Calculated properties

gas-phase dissociative electron attachment e⁻ + InMe(tBu) → InMe + tBu⁻ by B2GP-PLYP-D3(BJ)//ωB97X-D3(BJ) (remark: not checked against measurements) → thermochemical onset at 0 K 0.79 eV
gas-phase dissociative ionization e⁻ + PO(OMe) → PO + OCH3⁺ (rearranged) + 2 e⁻ by B2GP-PLYP-D3(BJ)//ωB97X-D3(BJ) (remark: not checked against measurements) → thermochemical onset at 0 K 11.44 eV
the gas-phase ion-pair formation e⁻ + ZrCl2(OH)2 → ZrCl2(OH)⁺ + OH⁻ + e⁻ by r²SCAN-D4//ωB97X-D3(BJ) (remark: not checked against measurements) → thermochemical onset at 0 K 11.00 eV
the gas-phase dissociative electron attachment e⁻ + ZnCl(NH2) → ZnCl + NH2⁻ by ωB97M-V//ωB97X-D3(BJ) (remark: not checked against measurements) → thermochemical onset at 0 K 2.84 eV
the gas-phase dissociative electron attachment e⁻ + W(CF3)Cl5 → WCl5⁻ + CF3 by ωB97M-V//ωB97X-D3(BJ) (remark: not checked against measurements) → thermochemical onset at 0 K -2.76 eV
the gas-phase dissociative ionization e⁻ + SbO2(OH) → SbO2 + OH⁺ + 2 e⁻ by r²SCAN-D4//ωB97X-D3(BJ) (remark: not checked against measurements) → thermochemical onset at 0 K 15.71 eV
gas-phase dissociative ionization e⁻ + Ir(hfac)(CO) → Ir(CO) + hfac⁺ (rearranged) + 2 e⁻, hfac: hexafluoroacetylacetonato by ωB97M-V//ωB97X-D3(BJ) (remark: not checked against measurements) → thermochemical onset at 0 K 13.65 eV
gas-phase dissociative ionization e⁻ + (CH2SiCl2)2 → C2H3Cl4Si2 (SMILES Cl[Si]1(Cl)[CH][Si](Cl)(Cl)C1) + H⁺ + 2 e⁻, parent molecule: 1,1,3,3-tetrachloro-1,3-disilacyclobutane by ωB97M-V//ωB97X-D3(BJ) (remark: not checked against measurements) → thermochemical onset at 0 K 17.69 eV
gas-phase dissociative electron attachment e⁻ + SiF(NMe2) → Si(NMe2)⁻ + F by PBE0-D3(BJ)//ωB97X-D3(BJ) (remark: not checked against measurements; a ground state's spin is unsure) → thermochemical onset at 0 K 5.88 eV
the gas-phase dissociative ionization e⁻ + MoMe(CO)2 → MoMe(CO)⁺ + CO + 2 e⁻ by PBE0-D3(BJ)//ωB97X-D3(BJ) (remark: not checked against measurements) → thermochemical onset at 0 K 8.76 eV
gas-phase dissociative ionization e⁻ + CoCp(CO)(NH3) → Co(CO)(NH3)⁺ + Cp + 2 e⁻ by ωB97M-V//ωB97X-D3(BJ) (remark: not checked against measurements; a ground state's spin is unsure) → thermochemical onset at 0 K 8.58 eV
the gas-phase dissociative ionization e⁻ + SiCl → Si⁺ + Cl + 2 e⁻ by PBE0-D3(BJ)//ωB97X-D3(BJ) (remark: not checked against measurements) → thermochemical onset at 0 K 12.61 eV